Simulation summary

compound  symmetry  system  method  adsorption energy of CO predicted by a machine-learned interatomic potential on its own optimized structure, with no DFT optimization [eV]
(0001) Nb3P2N2 surface  P-6m2, No. 187  slab: large  learned potential, on a structure that it relaxed and DFT didn't  -0.97
(01-15) ZrMo2C2 surface  R-3m, No. 166  -  learned potential, on a structure that it relaxed and DFT didn't  -1.28
(110) LiGeVO4 surface  Imma, No. 74  -  learned potential, on a structure that it relaxed and DFT didn't  -0.63
(100) CsNb2O4 surface  Pmm2, No. 25  slab: large  learned potential, on a structure that it relaxed and DFT didn't  -0.15
(110) Ti2RuOs surface  Fm-3m, No. 225  -  learned potential, on a structure that it relaxed and DFT didn't  -2.19